Simulation summary

crystal	space group	system	method	remark	formation enthalpy [eV]
ordered Ga0.5Al0.5Se0.5S0.5	P-3m1, No. 164	neutral S vacancy defect (Vac(S)), 32-atom cell, chemical potentials of the pure elements	rVV10	doubtful: the cell, or its vacuum, may be too small for this result	3.1
ordered TaWS1.5Se2.5	P3m1, No. 156	neutral S vacancy defect (Vac(S)) (site 2 of 3), 36-atom cell, chemical potentials of the pure elements	PET-OMat-S (machine-learned potential)	doubtful: it includes the strain energy of another functional's geometry	3.5